DFT results

[rVV10] Ta2RhTe6 (space group C2/m, monoclinic): mass density = 8.201 g/cm³, mean nearest-neighbour (NN) spacing = 2.736 Å, a = 15.26 Å, cell parameter along the b axis = 3.668 Å, c-axis length = 9.222 Å, β angle of the conventional unit cell = 105.1 °